Computed values

FePt (Pmma), neutral platinum-site vacancy, 32-atom host supercell by r2SCAN => density of states within about 0.4 eV of the Fermi level 0.728 states/eV per atom, net spin moment of the cell 0.020 μB, largest spin moment on one atom 3.293 μB
MgZr4Cu (P4/mmm), gold replacing magnesium, substitution level 1/4 by PBEsol => density of states within about 0.4 eV of the Fermi level 0.850 states/eV per atom
BaMg5Al2 (Immm) by optB88-vdW => density of states within about 0.4 eV of the Fermi level 0.390 states/eV per atom
PtNi2Te3SeS2 (P1) by SOGGA11 => density of states within about 0.4 eV of the Fermi level 0.477 states/eV per atom
Co2AlSi2 (P-3m1), cadmium replacing aluminum, substitution level 1/9 by PBEsol => density of states within about 0.4 eV of the Fermi level 0.368 states/eV per atom
BaCu2InSe4 (I-42m) by N12 => density of states within about 0.4 eV of the Fermi level 0.323 states/eV per atom
Zr5Co2Ga (I4/mcm), lead replacing gallium, substitution level 1/4 by LDA => density of states within about 0.4 eV of the Fermi level 1.211 states/eV per atom
Zr2Fe2In (P4/mbm) by r²SCAN+rVV10 => density of states within about 0.4 eV of the Fermi level 0.700 states/eV per atom, spin polarisation near the Fermi level -9.01 %, largest spin moment on one atom 2.318 μB
PdNiGe (P4/nmm), Bi substituting for Pd, 1 in 8 by r2SCAN => density of states within about 0.4 eV of the Fermi level 0.391 states/eV per atom
Ba3Ru2O7 (I4/mmm) by r2SCAN => density of states within about 0.4 eV of the Fermi level 0.288 states/eV per atom, spin polarisation near the Fermi level -73.32 %, largest spin moment on one atom 1.251 μB
Sc4Sb3Se (Cmmm) by PBEsol => density of states within about 0.4 eV of the Fermi level 0.342 states/eV per atom
La2Rh2Pd4B (P4/mmm) by r2SCAN => density of states within about 0.4 eV of the Fermi level 0.185 states/eV per atom